Simulation summary

| Formula | Space group | System | Functional | Defect formation enthalpy ΔHf [eV] |
|---|---|---|---|---|
| Mg2BiSb3O12 | Cmm2 | neutral O vacancy (site 2 of 6), 36-atom cell, from the pure elements | MACE-MPA-0 (machine-learned potential) | 2.85 |
| ordered Sn0.25Ge0.25Si0.5O2 | Cmmm | neutral silicon vacancy, relative to the pure elements, supercell of 24 atoms | PW91 | 13.05 |